compound  symmetry  system  method  result
TaNbN2  Imm2  +1.5% biaxial strain in the (001) plane  PBEsol  a-axis lattice constant 2.929 Å; b 2.929 Å; lattice parameter c 10.14 Å; density 11.52 g/cm^3; average distance from each atom to its closest neighbor 2.230 Å; min. Nb–1NN distance 2.235 Å
strontium indium tantalum oxide SrIn2Ta2O9  I4/mmm, No. 139  at 4 GPa  r2SCAN  a-axis lattice constant 3.935 Å; lattice parameter c 23.00 Å; density 7.673 g/cm^3; average distance from each atom to its closest neighbor 2.048 Å; mean bond length between the In site and its 4 nearest neighbours 2.123 Å